First-principles data

SrScIrO6 (P312); r2SCAN; lightness (L*): 62; CIELAB red-green coordinate a*: 1; CIE b*: -3; CIE 1976 a,b chroma: 3
AgRu₂Y₆ (Immm); r2SCAN; lightness (L*): 79; CIELAB red-green coordinate a*: -1; CIE b*: 1; CIE 1976 a,b chroma: 1
9R copper; r2SCAN; lightness (L*): 86; CIELAB red-green coordinate a*: -1; CIE b*: 5; CIE 1976 a,b chroma: 5
Bi₂Ti₇ (P-62m); r2SCAN; lightness (L*): 78; CIELAB red-green coordinate a*: 1; CIE b*: 4; CIE 1976 a,b chroma: 4
Pd₁₅Sb₄Y (P4/mmm); r2SCAN; lightness (L*): 82; CIELAB red-green coordinate a*: 1; CIE b*: 4; CIE 1976 a,b chroma: 4
Ni12GaSb3 (P4/mmm); r2SCAN; lightness (L*): 83; CIELAB red-green coordinate a*: 1; CIE b*: 11; CIE 1976 a,b chroma: 11
IrPd2Sn4 (R-3m); r2SCAN; lightness (L*): 80; CIELAB red-green coordinate a*: -2; CIE b*: -1; CIE 1976 a,b chroma: 2
Ta₃W (P4/mmm); r2SCAN; lightness (L*): 73; CIELAB red-green coordinate a*: 1; CIE b*: -2; CIE 1976 a,b chroma: 2
Nb3NiAl3Si2 (P-62m); r2SCAN; lightness (L*): 74; CIELAB red-green coordinate a*: 11; CIE b*: -5; CIE 1976 a,b chroma: 12
Nb₆PdRh (Pm-3); r2SCAN; lightness (L*): 86; CIELAB red-green coordinate a*: -2; CIE b*: 0.00; CIE 1976 a,b chroma: 2
iridium monoboride (P-6m2); r2SCAN; lightness (L*): 77; CIELAB red-green coordinate a*: 2; CIE b*: 4; CIE 1976 a,b chroma: 4
As₂CaPt₂Zr (P6₃/mmc); r2SCAN; lightness (L*): 65; CIELAB red-green coordinate a*: 2; CIE b*: -8; CIE 1976 a,b chroma: 8
Al₃Au₄La₂Si (P-4m2); r2SCAN; lightness (L*): 78; CIELAB red-green coordinate a*: -4; CIE b*: 1; CIE 1976 a,b chroma: 4
Ag₅Ba₂In₅ (Amm2); r2SCAN; lightness (L*): 81; CIELAB red-green coordinate a*: 2; CIE b*: -1; CIE 1976 a,b chroma: 2
GaHf₆In (P4/mmm); r2SCAN; lightness (L*): 81; CIELAB red-green coordinate a*: 3; CIE b*: 5; CIE 1976 a,b chroma: 6
BaInGa2 (Pnma); r2SCAN; lightness (L*): 80; CIELAB red-green coordinate a*: 0.00; CIE b*: 2; CIE 1976 a,b chroma: 2
BiGaSe (P3m1); r²SCAN+rVV10; lightness (L*): 65; CIELAB red-green coordinate a*: -14; CIE b*: -5; CIE 1976 a,b chroma: 15
LaY2ScSb4 (P2/m); r²SCAN+rVV10; lightness (L*): 69; CIELAB red-green coordinate a*: 1; CIE b*: -1; CIE 1976 a,b chroma: 1
Ga₄La₂RhZn₃ (P-4m2); r2SCAN; lightness (L*): 81; CIELAB red-green coordinate a*: -1; CIE b*: 6; CIE 1976 a,b chroma: 6
Nb₆PdRu (Pm-3); r2SCAN; lightness (L*): 86; CIELAB red-green coordinate a*: -1; CIE b*: 3; CIE 1976 a,b chroma: 3
Al₂Pt₇Sn (I4/mmm); r2SCAN; lightness (L*): 82; CIELAB red-green coordinate a*: 1; CIE b*: 0.00; CIE 1976 a,b chroma: 1
Sr2AuIn2 (C2/m); r2SCAN; lightness (L*): 78; CIELAB red-green coordinate a*: -3; CIE b*: 10; CIE 1976 a,b chroma: 10
AgMg₂Sn (P4/mmm); r2SCAN; lightness (L*): 85; CIELAB red-green coordinate a*: -3; CIE b*: -4; CIE 1976 a,b chroma: 5
HfRhSi2 (Cmcm); r2SCAN; lightness (L*): 76; CIELAB red-green coordinate a*: -1; CIE b*: 3; CIE 1976 a,b chroma: 3
Cu₂Ga₃La₂ (C2/m); r2SCAN; lightness (L*): 80; CIELAB red-green coordinate a*: -1; CIE b*: 0.00; CIE 1976 a,b chroma: 1
BaIr₂SbSn (P2₁/m); r2SCAN; lightness (L*): 78; CIELAB red-green coordinate a*: -1; CIE b*: 11; CIE 1976 a,b chroma: 11
InLa₂Si₂ (P4/mbm); r2SCAN; lightness (L*): 79; CIELAB red-green coordinate a*: -2; CIE b*: 6; CIE 1976 a,b chroma: 6
CuNiSc (Cmcm); r2SCAN; lightness (L*): 79; CIELAB red-green coordinate a*: 2; CIE b*: 0.00; CIE 1976 a,b chroma: 2
AgLa₂Rh₄Sb₃ (P-4m2); r2SCAN; lightness (L*): 75; CIELAB red-green coordinate a*: -3; CIE b*: 0.00; CIE 1976 a,b chroma: 3
Y5Pd4In (P4/mmm); r2SCAN; lightness (L*): 75; CIELAB red-green coordinate a*: -1; CIE b*: 10; CIE 1976 a,b chroma: 10
CuNi₄S₈ (F-43m); r2SCAN; lightness (L*): 76; CIELAB red-green coordinate a*: 1; CIE b*: 4; CIE 1976 a,b chroma: 5
Sc4AuSnN2 (P-6m2); r2SCAN; lightness (L*): 73; CIELAB red-green coordinate a*: 3; CIE b*: 8; CIE 1976 a,b chroma: 8